| formula | theory | remark | d(Br–Si) at the transition state for the bond being cleaved [Å] | magnitude of the TS imaginary frequency with the slab atoms held fixed [cm^-1] | transition-state net Bader charge of the adsorbate [e] | ZPVE correction to the forward barrier height [eV] |
|---|---|---|---|---|---|---|
| surface reaction SiBr$_2$I(a) → SiBrI(a) + Br(a) on the Si termination of hexagonal MoSi$_2$(10-11) | rev-vdW-DF2 | the surface itself rearranges | 2.89 | 109 | -0.54 | -0.02 |